r2SCAN meta-GGA gives the orthorhombic CuHgTeBr(100) surface in Pmma, orthorhombic an E_surf of 0.22 J/m². r2SCAN meta-GGA predicts that the orthorhombic Sr3Be2ZnSi3(310) surface in Cmcm, orthorhombic has an E_surf of 0.87 J/m².